First-principles data

When NiC2N2SeS (Cm) (+3% uniaxial strain along [010], other dimensions held) is calculated with r²SCAN, the magnetic moment per atom is 0.29 μ_B/atom.
When CuV2O6 (P-1) is calculated with WC, the magnetic moment per atom is 0.11 μ_B/atom.
When Ni3Cu (R-3m) is calculated with optB88-vdW, the magnetic moment per atom is 0.37 μ_B/atom.
When VF3 (Pm-3m) is calculated with rSCAN, the magnetic moment per atom is 0.50 μ_B/atom.
When Fr2MnI2Cl4 (I4/mmm) (-1% (001) biaxial strain) is calculated with HSEsol, the magnetic moment per atom is 0.33 μ_B/atom.
When CaVZnF6 (P312) is calculated with AM05, the magnetic moment per atom is 0.33 μ_B/atom.
We ran GGA-PBEsol on MnCoRuSn (Pmmm) and found that its magnetic moment per atom is 1.01 μ_B/atom.
We ran TPSS on ZrCo2As2 (I4/mmm) and found that its magnetic moment per atom is 0.25 μ_B/atom.
We ran HSE on YCo2Ni2Sn (Cmmm) and found that its magnetic moment per atom is 0.73 μ_B/atom.
We ran BLYP on BaRuAsO6 (P312) (remark: not the ground state) and found that its magnetic moment per atom is 0.29 μ_B/atom.
We ran TASK on MnHgCl2 (C2/m) (+2.4% (010) biaxial strain) and found that its magnetic moment per atom is 0.00 μ_B/atom.
We ran r2SCAN+SOC on TiCu (Pmma) and found that its magnetic moment per atom is 0.41 μ_B/atom.